Li3SrMnN3 (R-3, #148) | DFT (r2SCAN) | density: 3.67 g/cm^3 | signed distance to the hull of all other phases (positive above): -21 meV/atom | cohesive energy: 3.78 eV/atom
Na2FeO3 (C2/c, #15) | r2SCAN+U | largest site-resolved magnetic moment: 3.14 μ_B | saturation magnetic polarisation J_s: 0.00 T | energy of the lowest non-ferromagnetic order relative to the ferromagnetic state: -67.5 meV per magnetic atom
MgZnO2 (P3m1) | DFT (r2SCAN) | density: 4.73 g/cm^3 | cohesive energy: 4.43 eV/atom
WMn4Ni (P4/mmm, #123) | DFT (r2SCAN) | largest site-resolved magnetic moment: 3.63 μ_B | saturation magnetic polarisation J_s: 0.38 T | magnitude of the spin polarisation P at the Fermi energy: 44 % | energy of the lowest non-ferromagnetic order relative to the ferromagnetic state: -96 meV per magnetic atom
GdHg (Pm-3m, #221) | DFT (r2SCAN) | largest site-resolved magnetic moment: 7.36 μ_B | saturation magnetic polarisation J_s: 1.75 T | magnitude of the spin polarisation P at the Fermi energy: 18 % | energy of the lowest non-ferromagnetic order relative to the ferromagnetic state: 25 meV per magnetic atom
ScTaC2 (R-3m, #166) | DFT (PBE) | E_f: -0.7 eV/atom
YMnZn (P63/mmc) | DFT (r2SCAN) | E_f: -0.2 eV/atom
MgAl2Ge2 (01-12) surface (P-3m1, #164) | DFT (r2SCAN) | surface formation energy: 0.8 J m-2